{"formula": "Rh", "sg": "Fm-3m", "case": "cleavage fracture along a (111) sheet of H_i defects, H sheet density 31.98 nm⁻² (2 per primitive in-plane cell), no net charge, cleaved between atomic layers 2.19 Å apart, then relaxed with H on the surface", "xc": "r²SCAN", "work function (of the face with H) [eV]": 5.26}
{"formula": "Cl/Pt(111) at 0.25 ML coverage", "xc": "RPBE", "remark": "the clean slab's structure differs between functionals; the added element's arrangement is assumed", "work function [eV]": 5.47}